With TPSS, we obtain for TiZrSnC (P63mc) a density of states within about 0.2 eV of the Fermi level of 0.447 states/eV per atom. Calculations on V<sub>6</sub>C<sub>3</sub>N (#146) (fixed Ta<sub>6</sub>C<sub>3</sub>N cell) with r2SCAN+SOC yield a density of states within about 0.2 eV of the Fermi level of 0.831 states/eV per atom.